Computed values

| Crystal | Symmetry | System | observed | Theory | ΔEf [eV atom⁻¹] |
|---|---|---|---|---|---|
| KNaMg2H6 | R32 | - | - | DFT-r2SCAN | -0.32 |
| BaTc4Si2 (barium technetium silicide) | Cmmm | - | - | DFT-PBE | -0.24 |
| La-Ru compound LaRu | Pm-3m | nonmagnetic calculation | - | DFT-PBE | -0.02 |
| Sc2Al12H | Cmmm | no spin | - | DFT-r2SCAN | -0.18 |
| Ca2PbF8 (calcium lead fluoride) | C2/m | - | - | DFT-r2SCAN | -3.26 |
| Ta-Ir-Pd compound TaIrPd2 | R-3m | - | - | DFT-r2SCAN | -0.51 |
| CaGaI3 (calcium gallium iodide) | Cmcm | - | - | r²SCAN+rVV10 | -1.20 |
| LuRh2Sb (lutetium rhodium antimonide) | Fm-3m | - | - | DFT-r2SCAN | -0.78 |
| zinc silicon diarsenide (ZnSiAs2) | R3m | - | ZnSiAs2 (I-42d): formation enthalpy = -92.9 kJ/mol, or -0.241 eV/atom | DFT-r2SCAN | -0.17 |
| ZnSb2O4 | P42/mbc | - | - | r²SCAN+rVV10 | -1.52 |
| LaYS2 (lanthanum yttrium sulfide) | R-3m | - | - | DFT-r2SCAN | -2.35 |
| YGeCl5 | C2/m | - | - | r²SCAN+D4 | -1.88 |
| SmAlO3 | R-3c | - | SmAlO3 (perovskite, Pnma): formation enthalpy = -1790 kJ/mol (298 K) | DFT-r2SCAN | -3.61 |
| CaAl2Si2 (calcium aluminum silicide) | P-3m1 | - | - | DFT-PBE | -0.30 |
| KYZnTe3 (potassium yttrium zinc telluride) | Cmcm | - | - | r²SCAN+rVV10 | -1.27 |
| Ba-Ac-Tl compound BaAcTl2 | Fm-3m | - | - | r²SCAN+rVV10 | -0.49 |
| CsTaNbS4 (cesium tantalum niobium sulfide) | Cmm2 | - | - | DFT-r2SCAN | -1.44 |
| Rb2ZrF6 | Immm | - | - | DFT-r2SCAN | -3.61 |
| ZnSc2Ga2O7 (zinc scandium gallium oxide) | R3m | - | - | DFT-r2SCAN | -2.74 |
| Ba3Ag4S5 (barium silver sulfide) | R-3m | - | - | r²SCAN+rVV10 | -1.28 |
| TlAlSe2 | I4/mcm | - | - | HSE06+D3 | -0.84 |
| SrRu2Si2 (strontium ruthenium silicide) | I4/mmm | - | - | DFT-PBE | -0.66 |
| WSI | F-43m | - | - | HSE06+D3 | -0.50 |
| CdI | I4/mmm | - | - | r²SCAN+rVV10 | -0.40 |
| Si3BC3P | P3m1 | - | - | DFT-r2SCAN | -0.28 |
| Li2Al2CO2 | R-3m | - | - | DFT-r2SCAN | -1.71 |
| V2Si2O9 | P3m1 | - | - | DFT-r2SCAN | -2.67 |
| CdAl2PoTe3 | P3m1 | - | - | HSE06+D3 | -0.34 |
| Cr23C6-type Ni23B6 | - | - | - | DFT-r2SCAN | -0.17 |
| NpSbTe | P4/nmm | - | - | DFT-r2SCAN | -1.16 |
| B4O5Cl2 | C2 | - | - | r²SCAN+rVV10 | -2.19 |
| LaSbSe | I4/mmm | - | - | r²SCAN+rVV10 | -1.76 |